- amorphous InGaZnO₄ with a low mass density of 5.24 g cm⁻³, O atom (bonded to 1 In and 2 Ga; 3.40 Å from the defect) at an O vacancy holding two H (charge +2; as one H on metal and a hydroxyl; the missing O was bonded to 2 Ga and 1 Zn; nearest metals Ga at 1.9 Å, Ga at 1.9 Å, Zn at 2.6 Å, In at 3.6 Å and Ga at 3.8 Å): HSE06 on r²SCAN geometries (remark: such values missed their lab check; a learned potential made the glass) ¹⁷O quadrupolar coupling constant C_Q 3.24 MHz